Simulation summary

Compound	Space group	Case	Method	E_vac − EF [eV]
rhombohedral intermetallic Mg4PdAu2	R-3m	(0001) surface, 21.9 Å thin film	r2SCAN+SOC	3.41